Simulation summary

Compound & Symmetry & Case & Theory & Result \\
\hline
trigonal Al$_2$B$_2$P$_3$As & #156 & strained +4.5% in shear between [0001] and [11-20] & HSE06 & calculated lowest direct band-gap energy E$_{dir}$ 0.969 eV; strain energy 5.002 meV/atom; shear stress τ 2.167 GPa \\
CoGe & Pnma & -1% biaxial strain in the (010) plane & vdW-DF-cx & electronic density of states near the Fermi level (within about 0.2 eV) 0.810 states/eV per atom \\
orthorhombic Mo$_2$WTa & #65 & - & optB86b-vdW & calculated E$_{gap}$ 0.00 eV \\
tetragonal SnSi$_6$C & #111 & (001) plane strained biaxially by +2.4% & HSEsol & strain energy 11.56 meV/atom; average of the two in-plane principal stresses (tension taken as positive) 4.220 GPa \\
orthorhombic HfTa$_2$C$_3$ & #71 & - & rev-vdW-DF2 & electronic density of states near the Fermi level (within about 0.2 eV) 0.280 states/eV per atom \\
SrClBr & R-3m & - & LDA & calculated E$_{gap}$ 4.52 eV \\
orthorhombic Al$_2$GaCuIr$_2$Ti$_3$ & #38 & - & PBEsol & electronic density of states near the Fermi level (within about 0.2 eV) 0.454 states/eV per atom; arithmetic mean of the Voigt and Reuss shear moduli 92.11 GPa; Hill-averaged Young's modulus 235.7 GPa; Poisson's ratio (Hill) 0.280; v$_L$ (polycrystal) 5.767 km s⁻¹; polycrystalline transverse sound velocity 3.190 km s⁻¹ \\
orthorhombic AlGa$_3$Sb$_2$As$_2$ & #42 & - & WC & formation enthalpy -0.21 eV/atom \\
trigonal V$_3$TaS$_4$Se$_4$ & #156 & - & LDA & net magnetic moment μ 0.16 μ_B/atom \\
rhombohedral Zn$_2$RbBO$_3$Cl$_2$ & #155 & - & SevenNet-0 (machine-learned potential) & frequency of the lowest Γ-point optical mode (negative values denote imaginary frequencies) 26.07 cm⁻¹ \\
hexagonal HfYB$_4$ & #191 & (2+2) SL & r²SCAN & formation enthalpy -0.86 eV/atom \\
hexagonal NiBaS$_3$ & #194 & - & r²SCAN & ρ$_{calc}$ 4.471 g/cm^3; avg. NN distance r$_{NN}$ 2.486 Å; unit-cell parameter a 6.608 Å; unit cell dimension c 5.739 Å; mean bond length between the S site and its 2 nearest neighbours 2.281 Å \\
rhombohedral CuIr$_2$Ba & #160 & - & r2SCAN-L & mean atomic volume 23.0 A^3/atom \\
monoclinic TiB$_3$N$_4$ & #6 & - & PET-MAD-S 1.6 (machine-learned potential) & bulk modulus 231 GPa \\
tetragonal CuAg$_2$ & #129 & - & HSE06 & frequency of the lowest Γ-point optical mode (negative values denote imaginary frequencies) 60.33 cm⁻¹ \\
MoP2 & Cmc21 & +6.75% shear strain between [001] and [010] & r2SCAN+D3(BJ)-ATM & electronic density of states near the Fermi level (within about 0.2 eV) 0.165 states/eV per atom; strain energy 33.15 meV/atom; shear stress τ 10.69 GPa \\